First-principles data

compound & symmetry & case & functional & isotropic part of the nitrogen-14 hyperfine tensor [MHz] & ¹⁴N anisotropic hyperfine constant b (A∥ = a + 2b) [MHz] & ¹⁴N nuclear quadrupole coupling constant [MHz] & electric field gradient asymmetry parameter & ∫(ρ↑ − ρ↓) dV over the atom's Voronoi cell [electrons] & N$_s$↑ − N$_s$↓ in the atom's PAW sphere [electrons] \\
\hline
β-Si$_3$N$_4$ & P6$_3$/m & pair made of a boron-for-silicon substitution and a carbon-for-silicon substitution (B$_{\mathrm{Si}}$–C$_{\mathrm{Si}}$), charge +1, spin 1, about Cs symmetry, nucleus: N with 1 B at 1.61 Å and 1 Si at 1.81 Å, with the most spin & HSE06 & 26.3 & -20.0 & -3.25 & 0.05 & 1.545 & 0.039 \\